Calculated properties

## beta-LiPb (Pm-3m), r2SCAN structure
GGA-PBEsol results
remark: the lattice has imaginary phonons at 295 K in one or more functionals
specific Sharvin conductance, (001) plane: 0.776 ×10¹⁵ S/m²
specific Sharvin conductance, (110) plane: 0.893 ×10¹⁵ S/m²
specific Sharvin conductance, (111) plane: 0.978 ×10¹⁵ S/m²

## YPb3 intermetallic (Pm-3m, #221), structure optimized with r2SCAN
r2SCAN + SOC results
specific Sharvin conductance, (001) plane: 0.572 ×10¹⁵ S/m²
specific Sharvin conductance, (110) plane: 0.561 ×10¹⁵ S/m²
specific Sharvin conductance, (111) plane: 0.553 ×10¹⁵ S/m²

## LuOs2 (P63/mmc), r2SCAN structure
GGA-PBEsol results
specific Sharvin conductance, (0001) plane: 0.938 ×10¹⁵ S/m²
specific Sharvin conductance, (10-10) plane: 0.532 ×10¹⁵ S/m²
specific Sharvin conductance, (11-20) plane: 0.543 ×10¹⁵ S/m²
specific Sharvin conductance, (10-11) plane: 0.699 ×10¹⁵ S/m²

## Na3Hg2 (P42/mnm), r2SCAN structure
GGA-PBEsol results
specific Sharvin conductance, (001) plane: 0.361 ×10¹⁵ S/m²
specific Sharvin conductance, (100) plane: 0.222 ×10¹⁵ S/m²
specific Sharvin conductance, (110) plane: 0.226 ×10¹⁵ S/m²
specific Sharvin conductance, (101) plane: 0.325 ×10¹⁵ S/m²
specific Sharvin conductance, (111) plane: 0.304 ×10¹⁵ S/m²